Q: What does DFT-r2SCAN give for La₃Au₄Ge₄ (space group Immm)?
A: The net spin moment is 0.00 Bohr magnetons per atom.

Q: What does DFT-r2SCAN give for CsAu₂Sn (space group Cmcm)?
A: The net spin moment is 0.00 Bohr magnetons per atom.

Q: What does DFT-r2SCAN give for LaRh3Be (space group Pm-3m) (remark: the magnetic order is undecided)?
A: The net spin moment is 0.09 Bohr magnetons per atom.

Task: estimate the DFT-r2SCAN result for LaInI (space group R3̄m).
Answer: net spin moment 0.00 Bohr magnetons per atom

Q: What does DFT-r2SCAN give for BiNpO (space group P4/nmm)?
A: The net spin moment is 0.00 Bohr magnetons per atom.

Task: estimate the r2SCAN+D4 result for NbBO4 (space group I41/amd).
Answer: net spin moment 0.00 Bohr magnetons per atom

Task: estimate the DFT-r2SCAN result for Hg₃S₂F₂ (space group I2₁3).
Answer: net spin moment 0.00 Bohr magnetons per atom

Task: estimate the r2SCAN+rVV10 result for Zr₂Si₂TeS (space group P4mm).
Answer: net spin moment 0.00 Bohr magnetons per atom

Q: What does optB86b-vdW give for Y2AsI2 (space group R-3m)?
A: The net spin moment is 0.00 Bohr magnetons per atom.

Q: What does r2SCAN+rVV10 give for Ra₂Ca₂Bi₂O (space group P6₃/mmc)?
A: The net spin moment is 0.00 Bohr magnetons per atom.

Q: What does DFT-r2SCAN give for MgSiF₆ (space group R3̄)?
A: The net spin moment is 0.00 Bohr magnetons per atom.

Q: What does DFT-r2SCAN give for AcPdAs (space group P6₃/mmc)?
A: The net spin moment is 0.00 Bohr magnetons per atom.

Q: What does DFT-r2SCAN give for BaLa₃Ru₂ (space group P6/mmm)?
A: The net spin moment is 0.00 Bohr magnetons per atom.

Task: estimate the DFT-PBEsol result for CaTb₂Mg₂Ni₃ (space group Cm) (remark: 4f moments left out).
Answer: net spin moment 0.00 Bohr magnetons per atom

Q: What does r2SCAN+rVV10 give for Ra2RuH6 (space group P63mc)?
A: The net spin moment is 0.00 Bohr magnetons per atom.

Task: estimate the HSE06+D3 result for CuAl₂Te₃I (space group Cm).
Answer: net spin moment 0.00 Bohr magnetons per atom